Simulation summary

Calculations on Ca3Ag2Al7 [R-3m, no. 166] with r2SCAN yield a G of 46 GPa and a Young's modulus E of 112 GPa.
With an optimally tuned hybrid (PBE-based, with a spin-orbit correction), we obtain for OsSi2P4 [P1, no. 1] a calculated Eg^dir − Eg (optimally tuned hybrid) of 0.75 eV.
With r2SCAN+rVV10, we obtain for a (0001) slab of Ag2SiTeO6 [R3, no. 146] a surface energy of 0.70 J/m2.
With HSE06, we obtain for SrAlAsTe [Pca2_1, no. 29] a calculated smallest direct band-gap energy Eg,dir of 2.20 eV, a calculated energy gap including spin-orbit interaction of 2.00 eV, a D_calc of 4.14 g/cm³ and an energy above the convex hull of competing phases of 165 meV per atom.
Calculations on K6Si2H5S4F [P21] with the Bethe-Salpeter equation (on r2SCAN's bands) yield a Bethe-Salpeter binding energy Eb of the first singlet exciton of 1.019 eV, a splitting between the lowest singlet and the lowest bright exciton of 0.000 meV, an offset above S1 of the lowest singlet exciton that is not optically dark of 0.000 meV and an E(S1) − E(T1) of 510.6 meV.
Calculations on Hf4Ta8CuC10 [P2/m] with r2SCAN yield a D_calc of 13.69 g/cm³, a cohesion energy of 8.08 eV per atom and a density of states at the Fermi level of 0.237 per eV per atom.
With r2SCAN, we obtain for La2N3 [I-43d, no. 220] a volume per atom of 15.0 Å3/atom.
Calculations on SrBeBiH [P3m1, no. 156] with G0W0 with spin-orbit coupling yield a calculated bandgap of 1.66 eV.
Calculations on Ta5W2C5 [I4/mmm, no. 139] with r2SCAN yield a G of 191 GPa and a Young's modulus E of 480 GPa.
With HSE06, we obtain for Al4H6C3(BP4O16)(PO4) [P2_1, no. 4] a magnetic moment per atom of 0.00 μB/atom.
Calculations on Ti2Te3 [R-3] with r2SCAN+rVV10 yield an incompressibility of 50 GPa.
Calculations on Ca3Cd2As2Se2 [Pnnm, no. 58] with DD-RSH-CAM with spin-orbit coupling yield a calculated bandgap of 1.69 eV.
Calculations on Ba2CaTe3 [P-3m1, no. 164] with r2SCAN+rVV10 yield a G of 20 GPa and a Young's modulus E of 51 GPa.
Calculations on FeOsIrGe [F-43m, no. 216] with r2SCAN yield a formation energy from the elements of 0.01 eV per atom.
With r2SCAN, we obtain for NaHf4Zr2Al6C9Bi2 [P-3m1, no. 164] a volume per atom of 14.1 Å3/atom.
Calculations on Ca3Ni2GeSi3O15 [P-1, no. 2] with HSE06 yield a calculated bandgap of 1.54 eV.
With HSE06, we obtain for CsHTe [Pnna, no. 52] a calculated bandgap of 3.11 eV.
Calculations on TiVO4F·H2O [P1, no. 1] with r2SCAN+D4 yield a calculated bandgap of 1.86 eV.
With r2SCAN, we obtain for Co3Ni12Bi [P4/mmm, no. 123] an average surface energy of the equilibrium crystal shape of 1.72 J/m2, a surface area fraction of the dominant form on the equilibrium crystal shape of 43 %, an equilibrium crystal shape (ECS) flatness of 1, a particle elongation (Gibbs–Wulff construction) of 1.14, a degree of sphericity of the equilibrium crystal habit of 0.94 and an E_f of a 5 nm nanoparticle of 0.253 eV per atom.
Calculations on K3VO3(O2) [Cm, no. 8] with r2SCAN yield a magnetic moment per atom of 0.00 μB/atom.
Calculations on Sc3MgAs4 [Pm-3m, no. 221] with r2SCAN yield a D_calc of 4.61 g/cm³, an energy above the convex hull of competing phases of 102 meV per atom, a cohesion energy of 4.41 eV per atom and a density of states at the Fermi level of 0.45 per eV per atom.
With r2SCAN, we obtain for ThRu3 [Cmcm, no. 63] a volume per atom of 18.1 Å3/atom.
With DD-r2SCANH with spin-orbit coupling, we obtain for Al2TeO6 [Pnma] a lowest direct band-to-band transition energy minus band gap in DD-r2SCANH of 0.01 eV.
With HSE06, we obtain for BeB12N2 [R-3m] a calculated smallest direct band-gap energy Eg,dir of 3.82 eV.
With r2SCAN, we obtain for a (001) slab of Ni3Pt2Te [P4/nmm, no. 129] (slab: large) a r²SCAN ΔE_ads(H) of 0.06 eV, an adsorption energy of CO calculated with the r²SCAN functional of -0.05 eV and a r2SCAN adsorption energy of H relative to that of CO of 0.12 eV.
With r2SCAN, we obtain for the (0001) surface of Ru5Os3PdPt [R3m] (remark: on the Pd side of (0001), next to Pd) a kinetic barrier to dissociation of surface-bound H2 with the r2SCAN meta-GGA of 0.12 eV, an ETS for H2 dissociation in r2SCAN of 0.00 eV and a r2SCAN dissociative adsorption energy of H2 (adjacent fragments) of -0.69 eV.
Calculations on YAlSi [I41md] with r2SCAN yield a formation energy from the elements of -0.67 eV per atom.
With r2SCAN, we obtain for KTa4Si8N16 [P-6m2] a G of 53 GPa and a Young's modulus E of 134 GPa.
Calculations on K3SnCl5 [P21/c] with r2SCAN yield a D_calc of 2.56 g/cm³, an energy above the convex hull of competing phases of 36 meV per atom and a cohesion energy of 3.22 eV per atom.
With r2SCAN, we obtain for La3Ga5O12 [P1, no. 1] a volume per atom of 12.2 Å3/atom.
With r2SCAN+rVV10, we obtain for K2Mo6Se3S3 [P-3] a D_calc of 5.41 g/cm³, an energy above the convex hull of competing phases of 2 meV per atom and a cohesion energy of 4.82 eV per atom.
Calculations on Mg2Ni9O13 [Cm] with r2SCAN yield an incompressibility of 192 GPa.